First-principles data

transition-state theory on optB88-vdW//r²SCAN+rVV10 run on amorphous SiO2 with 4.1 OH/nm², bis(2,4-dimethylpentadienyl)ruthenium adsorbed on a full inhibitor layer of (dimethylamino)trimethylsilane (bound by SiMe3(NMe2) + H* → SiC3H9* + C2H7N; 2.8 per nm²), less one molecule per cell,, 1.45 nm² surface unit cell (remark: not checked against measurements; one patch of a glass that a learned potential made; the slab has a lower form; with estimated vibrations) finished: Arrhenius activation energy Ea,des for desorption of the intact molecule, T = 250 °C = 0.90 eV, lg(k_des/s⁻¹), molecular desorption, T = 150 °C = 8.2, lg(k_des/s⁻¹), molecular desorption, T = 250 °C = 10.3, lg(k_des/s⁻¹), molecular desorption, T = 350 °C = 11.6
transition-state theory on rev-vdW-DF2//r²SCAN+rVV10 run on clean (110) facet of Mo, MoO2Br2 adsorbed on a full inhibitor layer of (dimethylamino)trimethylsilane (bound by SiMe3(NMe2) → SiC5H14N* + ½ H2; 2.0 per nm²), less one molecule per cell,, 1.54 nm² surface unit cell (remark: not checked against measurements; with estimated vibrations) finished: Arrhenius activation energy Ea,des for desorption of the intact molecule, T = 400 °C = 5.20 eV, lg(k_des/s⁻¹), molecular desorption, T = 250 °C = -31.9, lg(k_des/s⁻¹), molecular desorption, T = 400 °C = -20.7, lg(k_des/s⁻¹), molecular desorption, T = 550 °C = -13.6